melt-quenched amorphous InGaZnO4 (quench rate 270 K/ps), Ga atom (neighbours O at 1.85, 1.87 and 1.92 Å; H at 1.57 Å; nearest metal Zn at 3.04 Å; 1.57 Å from the defect) at an O vacancy holding two H (charge +2; as one H on metal and a hydroxyl; the missing O was bonded to 2 In and 1 Ga; nearest metals Ga at 1.8 Å, In at 2.4 Å, Zn at 2.9 Å, In at 3.0 Å and In at 3.7 Å) | LAK ΔSCF on r2SCAN geometries (remark: not checked against measurements; a learned potential made the glass; without the cell's charged background, about 0.2 eV higher per unit of positive charge) | ΔEB(Ga 2p) with respect to the pristine-film Ga average: 0.18 eV